DFT results

compound & system & method & remark & activation energy for reaction out of the adsorbed state from the Arrhenius equation at 250 °C [eV] & log10 of the prefactor of the reaction from the adsorbed state in s⁻¹ at 250 °C & common logarithm of the forward reaction rate coefficient (per second, from the adsorbed state) at 250 °C & lg(k$_{rev}$/s⁻¹), T = 250 °C & lg(r$_{f}$ / s⁻¹) per site, reverse reaction excluded, T = 250 °C \\
\hline
methylated amorphous SiO2 (a model of SiOCH), with 2.8 Si-CH3 and 1.4 OH per nm² & reaction O-H* + acetone → O-(acetone·H)*, 1.45 nm² cell, gas at 10 Pa & transition-state theory on r²SCAN+rVV10 & this method missed its lab check on sticking probabilities; one patch of a glass that a learned potential made; the slab may have a lower form & 1.78 & 12.0 & -5.1 & 0.6 & -10.4 \\